Calculated properties

With DFT-PBE, we obtain for a (0001) thin film of zirconium (ca. 8 Å thick, outermost zirconium exchanged for tantalum) a vacuum work function of 4.33 eV.
With PBE+D3(BJ), we obtain for InGaS2 (space group R3m) a mean atomic volume of 23.7 Å³/atom.
With MACE-MPA-0 (machine-learned potential), we obtain for a neutral vacancy on the Te sublattice (V_Te) in rock-salt lead(II) telluride (space group Fm-3m) (32-atom cell, Te-rich growth conditions) (remark: doubtful) a defect formation enthalpy ΔH_f of 1.67 eV.
Calculations on barium selenate(100) surface (space group Pnma) (slab thickness = 9.2 Å) with DFT-PBE yield a surface energy σ of 0.42 J/m².
With DFT-HSE06, we obtain for ilmenite-type MgSnO3 (space group R-3) a calculated energy band gap of 4.40 eV. As measured, MgSnO3 (phase not stated) has an optical gap of 3.38 eV (film, direct allowed, spray-deposited from 1:1 Mg:Sn solution, annealed at 500 C, Tauc plot).
With DFT-PBE, we obtain for MoGe(001) surface (space group P2_13) (slab thickness = 4.9 Å) a calculated energy band gap of 0.00 eV.
With HSE03, we obtain for a sheet of SnSSe (space group P3m1) (1 layer) (remark: doubtful) an E_vac − E_CBM of 5.24 eV.
Calculations on dizirconium silicide(101) surface (space group I4/mcm) (slab thickness = 10.3 Å) with DFT-PBEsol yield a mean nearest-neighbour (NN) spacing of 2.713 Å, a vertical distance between the film's topmost and bottommost nuclei of 8.688 Å and a minimum nearest-neighbour distance of 2.597 Å.